{"compound": "NiAs-type NiTe", "space_group": "P63/mmc, hexagonal", "method": "HSE06", "computed band gap [eV]": 0.00}
{"compound": "trigonal Li3ScF6", "space_group": "P-3c1, trigonal", "method": "r2SCAN0", "computed band gap [eV]": 10.70}
{"compound": "monoclinic Cu2PdGeO5", "space_group": "P2/m, monoclinic", "method": "r2SCAN", "computed band gap [eV]": 0.00}
{"compound": "monoclinic InRhO2(OH)2", "space_group": "Pm, monoclinic", "method": "HSE06", "computed band gap [eV]": 3.18}
{"compound": "rhombohedral Ni15S32", "space_group": "R-3, rhombohedral", "method": "r2SCAN", "computed band gap [eV]": 0.00}
{"compound": "O3-type NaCrS2", "space_group": "R-3m", "method": "r2SCAN", "computed band gap [eV]": 1.76}
{"compound": "rhombohedral Ba3N2", "space_group": "R-3c, rhombohedral", "method": "r2SCAN", "computed band gap [eV]": 0.36}
{"compound": "monoclinic Cu3FeRh4O9", "space_group": "C2/m, monoclinic", "method": "r2SCAN+U", "computed band gap [eV]": 0.64}
{"compound": "orthorhombic Mg4(CN2)N2", "space_group": "Pnma, orthorhombic", "method": "HSE06", "computed band gap [eV]": 3.23}
{"compound": "triclinic CaLaThB3N6", "space_group": "P-1, triclinic", "method": "HSE06", "computed band gap [eV]": 3.42}
{"compound": "hexagonal Mg3MoN4", "space_group": "P-6m2, hexagonal", "method": "DD-RSH-CAM with spin-orbit coupling", "computed band gap [eV]": 0.62}
{"compound": "trigonal Ti9Sn2Si2C6", "space_group": "P-3m1, trigonal", "method": "r2SCAN", "computed band gap [eV]": 0.00}
{"compound": "triclinic IrV2O5", "space_group": "P1, triclinic", "method": "r2SCAN+U", "remark": "without spin-orbit coupling", "computed band gap [eV]": 0.17}
{"compound": "trigonal Mg4VO5", "space_group": "P-3m1, trigonal", "method": "HSE06", "computed band gap [eV]": 3.11}
{"compound": "orthorhombic Nb2SeO6", "space_group": "Imm2, orthorhombic", "method": "r2SCAN+rVV10", "computed band gap [eV]": 0.00}
{"compound": "rhombohedral Nb4B", "space_group": "R-3m, rhombohedral", "method": "r2SCAN", "computed band gap [eV]": 0.00}
{"compound": "tetragonal PbOs2O6", "space_group": "P4/mmm, tetragonal", "method": "HSE06", "computed band gap [eV]": 1.61}
{"compound": "Cs4Ag2VPS8", "space_group": "P-1", "method": "HSE06", "computed band gap [eV]": 2.59}
{"compound": "CdFe4V2O12", "space_group": "P1", "method": "r2SCAN+U", "computed band gap [eV]": 2.28}
{"compound": "rhombohedral Cs3Bi2CuS5", "space_group": "R3m, rhombohedral", "method": "r2SCANh", "computed band gap [eV]": 0.89}
{"compound": "tetragonal AgCuInGaS4", "space_group": "I-4, tetragonal", "method": "HSE06", "computed band gap [eV]": 1.60}
{"compound": "tetragonal SrCaCl4F16", "space_group": "P422, tetragonal", "method": "HSE06", "computed band gap [eV]": 5.35}
{"compound": "tetragonal Ba3RuNb4O14F", "space_group": "P4bm, tetragonal", "method": "r2SCAN", "computed band gap [eV]": 0.38}
{"compound": "monoclinic NaSrCd2GeBi", "space_group": "P21/m, monoclinic", "method": "r2SCAN", "computed band gap [eV]": 0.00}